Calculated properties

Compound & Space group & System & Functional & Result \\
\hline
cubic NbInF3 & #221 & on the lattice of VInF3 & r²SCAN & mean distance to the nearest neighbour 2.262 Å; mean distance from the Nb site to its 6 nearest neighbours 2.089 Å \\
CaP4 & P21/c & - & r²SCAN & volume 23.1 Å³ per atom \\
rhombohedral Sc4AuCu2Zn & #166 & - & r²SCAN & bulk modulus 97 GPa \\
triclinic C22H25Br2NO2S2Ge & #2 & - & HSE06+D3(BJ) & computed smallest direct gap 2.548 eV \\
trigonal Ti6O & #162 & -3.6% biaxial strain in the (11-20) plane, other dimensions held & r²SCAN & mean distance to the nearest neighbour 2.044 Å; shortest distance from O to its first shell of neighbours 2.031 Å; longest distance from O to its first shell of neighbours 2.076 Å \\
Ti4NiAg & P4/mmm & +2% biaxial strain in the (110) plane, other dimensions held & OFR2 & computed band gap 0.00 eV \\
trigonal Hf2Sn3S4Se6 & #156 & +1.5% biaxial strain in the (0001) plane & rev-vdW-DF2 & hole mass (harmonic mean over directions) 0.293 m_e; energy relative to the unstrained cell 4.347 meV/atom; mean in-plane stress, positive in tension 1.897 GPa \\
orthorhombic RuPt2AgAl4 & #47 & - & GGA-PBEsol & formation energy -0.69 eV per atom \\